Calculated properties

The (O$_{\mathrm{i}}$ + Nb$_{\mathrm{Hf}}$) complex in baddeleyite-type HfO$_{2}$ (charge -2, spin 1/2, about C1 symmetry, nucleus: O with 1 Nb at 2.03 Å, 3 Hf at 2.11 to 2.82 Å and 1 O at 2.31 Å, 2.03 Å from the atom with the most spin) was studied in HSE06 hybrid DFT, where its principal component of A(¹⁷O) with the smallest absolute value equals 4.09 MHz, its oxygen-17 hyperfine interaction tensor eigenvalue with the middle absolute value equals 5.91 MHz, its principal component of A(¹⁷O) with the largest absolute value equals -7.07 MHz and its core spin-polarisation contribution to A$_{iso}$(¹⁷O) equals 1.16 MHz.